## amorphous InGaZnO4 (a-InGaZnO4), O atom (neighbours Zn at 2.02 Å (which has 4 O), In at 2.20 Å (6 O), In at 2.23 Å (5 O), In at 2.31 Å (6 O); 2.59 Å from the defect) at an O vacancy holding one H (charge -1; as H on metal; the missing O was bonded to 2 In and 2 Zn; nearest metals In at 2.0 Å, Zn at 2.0 Å, In at 2.5 Å, Zn at 2.8 Å and Ga at 3.6 Å)
r2SCAN ΔSCF results
remark: not checked against measurements; a learned potential made the glass; it may ionize in a larger cell; metals trap two of the electrons, and in HSE06 such forms are almost never as stable as charge +1; without the cell's charged background, about 0.2 eV higher per unit of positive charge
XPS chemical shift ΔE_b of the O 1s level relative to its mean in the defect-free film: -0.23 eV

## α-cristobalite SiO2(101) with 4.9 single silanols per nm², O atom (in Cl2MoO; bonded to Mo) of the adsorbed product of the step O-MoOCl3* + H → O-MoOCl2* + HCl (earlier: MoOCl4 binds at O-H and loses Cl as HCl), coverage 0.61 per nm²
PBEsol ΔSCF on r2SCAN+rVV10 geometries results
remark: not checked against measurements; the product may have lower forms
chemical shift ΔE_b of the oxygen 1s binding energy relative to oxygen bonded to molybdenum in MoOCl4 vapour: -1.72 eV